Calculations on an O atom (neighbours Ga at 1.82 Å (which has 4 O), Zn at 1.95 Å (4 O), In at 2.12 Å (6 O); 3.06 Å from the defect) at an O vacancy holding one H (charge -1; as H on metal; the missing O was bonded to 1 In and 3 Ga; nearest metals Ga at 2.0 Å, Ga at 2.2 Å, Ga at 2.5 Å, In at 2.5 Å and In at 2.9 Å) in InGaZnO4 with an amorphous structure with HSE06 ΔSCF on r2SCAN geometries (remark: not checked against measurements; a learned potential made the glass; metals trap two of the electrons, and in HSE06 such forms are almost never as stable as charge +1; without the cell's charged background, about 0.2 eV higher per unit of positive charge) yield an O 1s chemical shift in binding energy, referenced to the average of all O sites in the defect-free film of -0.33 eV. With HSE06, we obtain for Pt on Mo's site beside an adatom of H in free-standing monolayer 2H-MoS2 (remark: a hybrid suits the metal reservoir poorly; a lower bound, as the guest's own compounds aren't counted; not checked against measurements) a formation energy when neutral (Mo-rich, with Pt from fcc Pt and H from H2 gas) of 4.44 eV and a formation energy when neutral (S-rich, with Pt from fcc Pt and H from H2 gas) of 1.52 eV.